First-principles data

1. hexagonal Mg3CuAg2In3 (space group P-62m, #189): r2SCAN formation energy -0.16 eV/atom
2. trigonal KTlTeO3 (space group P-3, #147): r2SCAN mean Bader charge (K) 0.86 e, mean Bader charge (Tl) 0.74 e, mean Bader charge (Te) 2.15 e, mean Bader charge (O) -1.25 e
3. orthorhombic Ho3Cu4Ge4 (space group Immm, #71): r2SCAN elastic constant (C44) 71.9 GPa, elastic constant (C55) 72.6 GPa, elastic constant (C66) 93.1 GPa
4. Ni3ZnGa2 (space group P4/mmm): r2SCAN absorption of a small sphere in water (400 to 700 nm) 25 μm²/μm³, absorption of a small sphere in water (700 to 1350 nm) 7.6 μm²/μm³
5. cubic LaPt4Au (space group F-43m, #216): r2SCAN electrons per atom (filled shells, La 5d) 2.3, band centre from the Fermi level (filled shells, La 5d) -3.01 eV, electrons per atom (filled shells, La 4f) 0.2, band centre from the Fermi level (filled shells, La 4f) -2.23 eV, electrons per atom (filled shells, Pt 5d) 8.9, band centre from the Fermi level (filled shells, Pt 5d) -2.93 eV
6. rhombohedral CeCo12B6 (space group R-3m, #166): r2SCAN states at the Fermi level 0.47 per eV per atom
7. tetragonal V4Mo5Cr (space group P4/mmm, #123): r2SCAN colour CIELAB (L*) 82, colour CIELAB (a*) 0.00, colour CIELAB (b*) 2, colour CIELAB (C*) 2
8. rhombohedral YPd4CuGa2 (space group R-3m, #166): r2SCAN nearest neighbours (Pd–Cu) 2.47 Å, nearest neighbours (Pd–Ga) 2.58 Å, nearest neighbours (Y–Pd) 2.94 Å
9. orthorhombic CaCu6Au6 (space group Immm, #71): r2SCAN plasma frequency 5.67 eV, rms Fermi velocity 8.19 ×10⁵ m/s, resistivity times mean free path 13.4 ×10⁻¹⁶ Ω m², lowest plasma frequency 5.30 eV, highest plasma frequency 5.95 eV, resistivity times mean free path along best axis 12.5 ×10⁻¹⁶ Ω m²
10. tetragonal HfTi3Cu2 (space group P4mm, #99): r2SCAN states at Fermi level with spin-orbit coupling 0.45 per eV per atom, cohesive energy with spin-orbit coupling 4.74 eV/atom
11. tetragonal Zr2VAl (space group P4/mmm, #123): r2SCAN site moments (Zr) -0.09 μB, site moments (V) 1.95 μB
12. RuNb3S6 (space group P6322): r2SCAN shear modulus 83.6 GPa, Young's modulus 201 GPa, Poisson ratio 0.20, density 5.49 g/cm³, hydrostatic bulk modulus 113 GPa, universal anisotropy index 0.05